Simulation summary

r²SCAN+rVV10 gives Sb2SiS5 (space group P21/c) an atomic volume of 27.0 Å³ per atom.